Simulation summary

optB88-vdW on rev-vdW-DF2 geometries run on bare Al(111), ordered monolayer of the thiol C12H10S (R-SH → RS* + ½ H2, R = biphenyl-4-yl), 4.15 molecules per nm², 2 per cell (remark: not checked against measurements; noisy by about 0.05 eV) finished: substrate workfunction (WF) before SAM deposition = 4.21 eV
BEEF-vdW on rev-vdW-DF2 geometries run on bare θ-TaN(0001), ending in Ta, ordered monolayer of the amine C4H11N (R-NH2 → RNH2*, R = butyl), 4.48 molecules per nm², 1 per cell (remark: not checked against measurements) finished: substrate workfunction (WF) before SAM deposition = 5.26 eV
optB88-vdW on rev-vdW-DF2 geometries run on bare Ni(111) substrate, ordered monolayer of the carboxylic acid C12H24O3 (R-COOH → RCOO* + ½ H2, R = 11-hydroxyundecyl), coverage 5.5 molecules nm⁻², 2 per surface cell (remark: not checked against measurements; noisy by about 0.05 eV) finished: substrate workfunction (WF) before SAM deposition = 5.39 eV
r²SCAN+rVV10 on rev-vdW-DF2 geometries run on bare NiAl(110), ordered monolayer of the phosphonic acid C18H39O3P (R-PO(OH)2 → RPO3* + H2, R = octadecyl), 3.46 molecules per nm², 2 per cell (remark: not checked against measurements) finished: substrate workfunction (WF) before SAM deposition = 4.88 eV
optB88-vdW on rev-vdW-DF2 geometries run on bare Ta(110) substrate, ordered monolayer of the thiol C6H5F9S (R-SH → RS* + ½ H2, R = 1H,1H,2H,2H-perfluorohexyl), coverage 3.26 molecules nm⁻², 1 per surface cell (remark: not checked against measurements; noisy by about 0.05 eV) finished: substrate workfunction (WF) before SAM deposition = 4.97 eV